Calculated properties

Compound  Symmetry  Method  Remark  Highest-frequency Γ mode without LO–TO splitting [cm⁻¹]
V₂Mo₅  C2/m  DFT-PBEsol  without LO-TO splitting  302
Rb2CdCl2Br2  I4/mmm  PET-OMAD-S (machine-learned potential)  without LO-TO splitting  239
MgNiSn₂  Cmmm  DFT-PBEsol  without LO-TO splitting  250
SrScPd₂Al  I4̄m2  DFT-PBEsol  without LO-TO splitting  286
CrMoCN  P3m1  MACE-MPA-0 (machine-learned potential)  without LO-TO splitting  634
Ni3Au2CuSn6  P-31m  SevenNet-l3i5 (machine-learned potential)  without LO-TO splitting  213
CuNi₃Sn₂Sb  Cm  DFT (r2SCAN)  without LO-TO splitting  257
Zr₃Al₂O  P4₁32  SevenNet-0 (machine-learned potential)  without LO-TO splitting  331
Ta₉Nb₂  C2/m  PET-OMAD-S (machine-learned potential)  without LO-TO splitting  174
Al3PAs2  C2  DFT-PBEsol  without LO-TO splitting  410
Ca₂AlSi  Amm2  DFT-PBEsol  without LO-TO splitting  349
BaZnSe₂  P4₂/m  DFT-PBEsol  without LO-TO splitting  243